Computed values

Formula  Space group  System  Method  Remark  Result  experimental value
VTaGe  #189  Cr on the vanadium site (Cr_V), 1 of 9 replaced  DFT-r2SCAN  -  unit-cell edge length a 6.767 Å; lattice parameter c 3.477 Å; mean dopant-site bond length (CN = 12) 2.809 Å; volume change per atom -0.199 %  -
GaCoRuZr  #216  neutral Zr-on-Ga antisite (ZrGa), supercell size: 32 atoms  r2SCAN+SOC  -  near-Fermi-level density of states (DOS, window half-width ≈ 0.4 eV) 0.375 states/eV per atom  -
Hg3Zn3S2Se4  P3m1  -  DFT-r2SCAN  -  unit-cell edge length a 4.108 Å; lattice parameter c 20.44 Å  -
akimotoite (MgSiO3)  -  Pt on the Mg site (PtMg), 1 of 8 replaced  PBEsol+SOC  -  total magnetization of the cell 1.95 μ_B; maximum spin magnetic moment on a single atom 1.245 μ_B; largest absolute orbital contribution to an atom's magnetic moment 0.405 μ_B  -
MoTa2Zr2C5  #44  B on the C site (BC) (site 2 of 5), 1 of 15 replaced  r2SCAN+SOC  doubtful: it includes the strain energy of another functional's geometry  substitution energy E_sub 0.10 eV  -
BiGaTe2  #166  S on the Te site (STe), 1 of 14 replaced  DFT-r2SCAN  doubtful: the k-mesh, or the interpolation on it, may be too coarse  lattice parameter c 22.21 Å; volume change per atom -0.609 %  -
Sc2InN3  Pmmm  -  B1WC  -  computed maximum gap around the Fermi energy 1.764 eV; computed energy gap between occupied and unoccupied states 1.764 eV  -
Mg14YSn  Amm2  Cd substituting for Mg (site 4 of 7), 1 in 42  OFR2  -  near-Fermi-level density of states (DOS, window half-width ≈ 0.4 eV) 0.465 states/eV per atom  -
In2Sc3Mg  -  (110) slab, thickness ~8 Å, Ga replacing the outermost In atoms  DFT-HSE06  -  near-Fermi-level density of states (DOS, window half-width ≈ 0.2 eV) 0.798 states/eV per atom  -
alpha-MoB2  P6/mmm  Sb substituting for Mo, 1 in 18  DFT-r2SCAN  -  substitution energy E_sub 6.26 eV  -
Ga2Ag3Sr  #191  Pb on the Ga site (PbGa), 1 of 12 replaced  DFT-HSE06  -  near-Fermi-level density of states (DOS, window half-width ≈ 0.4 eV) 0.391 states/eV per atom  -
MoNb4Si3  #15  -  DFT-PBEsol  -  near-Fermi-level density of states (DOS, window half-width ≈ 0.4 eV) 0.583 states/eV per atom  -
Zr3TiVGe3  P-31m  Sb substituting for Ge, 1 in 12  DFT-r2SCAN  -  substitution energy E_sub 0.60 eV  -
GaB4As5  #44  -  PET-OMat-S (machine-learned potential)  -  modulus of rigidity (Hill average) 87.98 GPa; E_Hill 207.8 GPa; isotropic Poisson ratio (VRH) 0.181; empirically estimated Vickers hardness 13.29 GPa; polycrystalline longitudinal elastic wave velocity vl 6.601 km/s; transverse sound velocity vt of the polycrystalline aggregate 4.120 km/s  -
Sc2C(10-10) surface  #164  11.4 Å thick film  DFT-HSE06  doubtful: it includes the strain energy of another functional's geometry  E_surf 1.63 J/m^2  -
Cr5V  #65  -  DFT-HSE06  doubtful: it includes the strain energy of another functional's geometry  ΔHf 0.80 eV atom⁻¹  -
L12 AuCu3  Pm-3m  Zr substituting for Au, 1 in 8  DFT-r2SCAN  -  substitution energy E_sub 0.29 eV  -
UO2  #225  N on the O site (NO), 1 of 16 replaced  MACE-MPA-0 (machine-learned potential)  -  substitution energy E_sub 2.64 eV  -
Cd5S4Te  I-4m2  -  HSE12  -  computed band-gap energy 1.64 eV  CdS0.8Te0.2 (alloy, wurtzite, P63mc): optical gap = 2.0 eV (film, direct allowed transition, optical transmission)
Al4NiRh2Ir  #166  neutral Ir monovacancy (VIr), pure-element reservoirs, 32-atom supercell  DFT-r2SCAN  -  defect formation energy 1.74 eV  -
Ca2LaBiO6  R-3  (11-20) surface, 12.0 Å film  HISS+SOC  doubtful: it includes the strain energy of another functional's geometry  E_surf 0.96 J/m^2  -
TaIr5Al4  P4/mmm  neutral Ta-on-Al antisite (site 1 of 2), 40-atom cell  SCAN+rVV10  -  near-Fermi-level density of states (DOS, window half-width ≈ 0.4 eV) 0.213 states/eV per atom  -
Ir2La3  #148  Ba on the La site (BaLa) (14-fold site), 1 of 18 replaced  r2SCAN+SOC  -  substitution energy E_sub 1.06 eV  -
ReZrS4  -  neutral Re monovacancy (VRe) in a sheet, supercell size: 36 atoms  DFT-PBEsol  -  vacuum work function 5.79 eV  -